Computed values

* rock salt ZrN (001) (space group #225), film thickness 9.2 Å: DFT (LDA) electronic density of states near the Fermi level (within about 0.2 eV) 0.428 states/eV per atom
* Co, (111) thin film, slab thickness of about 10 Å: DFT-PBEsol (remark: doubtful: a missing or small moment may come from starting with too little spin, or none) electronic density of states near the Fermi level (within about 0.2 eV) 2.527 states/eV per atom
* B2 CoAl (110) (space group #221), film thickness 3.9 Å: DFT (LDA) electronic density of states near the Fermi level (within about 0.2 eV) 1.438 states/eV per atom
* MoRu (11-20) (space group #187), film thickness 5.5 Å: DFT-PBE electronic density of states near the Fermi level (within about 0.2 eV) 1.143 states/eV per atom